DFT results

PET-OMat-S (machine-learned potential) run on In4SiGeS10 (P1) finished: polycrystalline transverse sound velocity = 1.875 km/s, θ_D^el = 200.7 K
HSE06 run on Y4PtAl3 (Pmm2), neutral Pt monovacancy, vs. pure elements, 32 atoms/cell (remark: doubtful: it includes the strain energy of another functional's geometry) finished: defect formation enthalpy ΔH_f = 3.56 eV
HSE06 run on L12 Ni3Sn, Ge substituting for Ni, 1 out of 24 finished: density of electronic states g(E) within roughly 0.4 eV on either side of the Fermi level = 0.345 states/eV per atom
optB86b-vdW run on NiAg4Al5 (Pm) finished: density of electronic states g(E) within roughly 0.4 eV on either side of the Fermi level = 0.278 states/eV per atom
r2SCAN run on delta3-molybdenum mononitride, Cr substituting for Mo (site 1 of 2), 1 out of 16 finished: a-axis lattice constant = 5.724 Å, cell parameter along the c axis = 5.604 Å, avg. dopant–NN distance (6 neighbors) = 2.115 Å, relative change in volume per atom = -1.054 %
BEEF-vdW run on ScBiSe3 (P2_1/m) finished: harmonic mean of the directional hole effective masses = 0.533 m₀
r2SCAN run on Fr2AgGaF6 (Fm-3m) finished: a-axis lattice constant = 8.903 Å
mBEEF run on WMo2CrC4 (Pmm2) finished: calculated band gap E_g = 0.00 eV
TASK run on CaCoGa4 (Cmcm), Ge substituting for Ga (4-fold site), 12.5% Ge finished: density of electronic states g(E) within roughly 0.4 eV on either side of the Fermi level = 0.391 states/eV per atom
HSE06 run on TaPd (110) surface (P4/nmm), d_slab = 7.0 Å finished: electron work function = 4.48 eV
TM run on Pb2SeO4F2 (001) surface (C2/c), d_slab = 8.3 Å finished: valence band maximum below the vacuum level = 6.29 eV
HSE06 run on HfZn8 (I4/mmm), neutral H in an interstitial position, 27 atoms per supercell finished: density of electronic states g(E) within roughly 0.4 eV on either side of the Fermi level = 0.282 states/eV per atom